Computed values

gallium zinc oxide (amorphous, 1 Ga per 5 Zn), Zn atom (bonded to 4 O at 1.96 to 2.02 Å), no defects, quench #7 | DFT (r2SCAN) (remark: such values missed their lab check; a learned potential made the glass) | ⁶⁷Zn C_Q 28.4 MHz | asymmetry parameter η of the electric field gradient tensor 0.38
amorphous In-Ga-Zn oxide (In:Ga:Zn = 2:1:3), Zn atom (bonded to 4 O; 3.77 Å from the defect) at an O vacancy with one H 3.7 Å away (charge +1; as H on metal; the missing O was bonded to 3 In and 2 Zn; the metals nearest to the vacant site are Zn at 2.2 Å, In at 2.2 Å, In at 2.3 Å, In at 2.5 Å and Zn at 2.5 Å) | HSE06 on r2SCAN geometries (remark: such values missed their lab check; a learned potential made the glass) | ⁶⁷Zn C_Q -18.3 MHz